crystal  symmetry  case  method  remark  result
bare, unpassivated (100) TiN  -  adsorbed product of the step NH3 → NH2* + H* (NH3 dissociates at a bond to H), 0.86 nm⁻² coverage  r2SCAN on r2SCAN+rVV10 geometries  the program warned about the relaxation's electronic state; the product may have lower forms  work function (WF) of the surface with the adsorbed species 3.23 eV
iPrOH adsorbed on fluorinated bixbyite In2O3(111), with 3.4 bridging F per nm²  -  coverage 0.56 per nm², intact  HSE06-D3//r2SCAN+rVV10  not checked against measurements  adsorption energy, negative when adsorption is favourable -1.45 eV
AlN  -  defect pair of Ca incorporated on the Al sublattice and a H interstitial, charge -1, spin 1/2, about Cs symmetry, nucleus: Al with 4 N at 1.85 to 1.94 Å and 1 H at 2.00 Å, 2.0 Å from the atom with the most spin, mean of 2 alike  PBEsol on HSE06 geometries  this charge is never the stable one; the isotropic part lacks core polarization  ²⁷Al isotropic hyperfine coupling constant 0.23 MHz; ²⁷Al dipolar hyperfine coupling b (A_∥ = a_iso + 2b) 1.16 MHz
monoclinic HfO₂  P2₁/c  defect pair of Ca incorporated on the Hf sublattice and a Cu interstitial, charge 0, spin 1/2, about C1 symmetry, nucleus: Cu with 4 O at 1.90 to 1.94 Å, 1 Ca at 2.52 Å and 1 Hf at 2.58 Å, part of the defect and with the most spin  DD-PBE0 on HSE06 geometries  transition-metal guests' couplings missed their lab check; much of the isotropic part may be the PAW potential's error; the orbital term is left out, and may be large  Fermi contact contribution to the ⁶³Cu hyperfine coupling -356 MHz
ClF₃-adsorbed slab of hydroxylated β-Ga₂O₃(010) with 5.8 terminal OH and 5.8 bridging OH per nm²  -  coverage 0.73 per nm², reacted: split into F2Cl (on O) and F (on Ga), 1 Cl-F bond opened  HSE06-D3//r2SCAN+rVV10  not checked against measurements; other products may be lower  energy of reactive adsorption from the gas phase, negative for exothermic adsorption -2.35 eV
cubic NiSi₂  Fm3̄m  Sn interstitial  PBEsol on r2SCAN geometries  not checked against measurements; it pushes an atom of Si off its site  Sn defect formation energy (reference: elemental bulk Sn) 5.06 eV
a-In–Ga–Zn–O with cation ratio In:Ga:Zn = 1:1:2  -  O atom (bonded to 1 In and 2 Ga at 1.85 to 2.24 Å), pristine, quenched model 7  HSE06 on r2SCAN geometries  such values missed their lab check; a learned potential made the glass  C_Q (e²qQ/h) of ¹⁷O 4.53 MHz
bromine-doped SnO₂ (P42/mnm) with [Br_O] = 5.7×10²⁰ cm⁻³ (1.04% of that sublattice)  -  periodic array of neutral dopants, at the undoped r2SCAN lattice, site symmetry mm2  r²SCAN  the same calculation in HSE06 missed its lab check; another form is close in energy, and other methods may prefer it  relative change in optical effective mass due to spin-orbit coupling for the undoped host with rigid bands at the same electron density 0.0 %
amorphous Ga-Zn oxide (Ga:Zn = 1:2)  -  O atom (bonded to 3 Zn; 3.26 Å from the defect) at interstitial H (charge +1; as a hydroxyl; nearest metals Zn at 2.3 Å, Zn at 2.4 Å, Ga at 2.6 Å, Zn at 2.7 Å and Zn at 3.1 Å)  HSE06 on r2SCAN geometries  such values missed their lab check; a learned potential made the glass; includes a lasting rearrangement of the glass  C_Q (e²qQ/h) of ¹⁷O 5.14 MHz
wurtzite-type AlN containing Si at 6.25% of cation sites and charge-balancing cation vacancies at 2.08% of cation sites  -  (0001) film, -2% biaxial strain, Al₄₄Si₃N₄₈ SQS cell, homogeneous polarization switching via the h-BN-like structure  r2SCAN+rVV10  -  anion switching displacement relative to the cations (mean) 1.246 Å; average dynamical charge per anion along the switching path -2.93 e
amorphous In-Ga oxide (In:Ga = 1:2)  -  O atom (neighbours Ga at 1.87 Å (which has 4 O), Ga at 2.02 Å (3 O), In at 2.10 Å (5 O), In at 2.34 Å (6 O); 2.65 Å from the defect) at an O vacancy holding two H (charge 0; as two H on metals; the missing O was bonded to 2 Ga; nearest metals Ga at 1.7 Å, Ga at 1.9 Å, Ga at 2.6 Å, In at 3.4 Å and In at 3.5 Å)  r²SCAN  such values missed their lab check; a learned potential made the glass; includes a lasting rearrangement of the glass  C_Q (e²qQ/h) of ¹⁷O 3.12 MHz; quadrupolar asymmetry parameter η_Q 0.63
bare GaN(10-10)  -  ordered monolayer of the carboxylic acid C5H10O2 (R-COOH → RCOO* + H*, R = butyl, H* on a surface anion), 2.43 molecules per nm², 2 per cell  rev-vdW-DF2  this kind of calculation missed its lab check; such changes were mostly too negative  change in work function after coating, taken as the vacuum-level step with band bending neglected -1.37 eV